Simulation summary

| compound | case | theory | remark | minimum segregation energy over all sites, relative to a substitutional site in bulk CuAl2 (negative if bound) [eV] |
|---|---|---|---|---|
| Zr in place of Al at the Σ = 5 (310) symmetric tilt grain boundary (tilt axis [001]) in θ-CuAl2 | one segregated atom for every 0.91 nm² of boundary | GGA-PBEsol | not checked against measurements | -0.62 |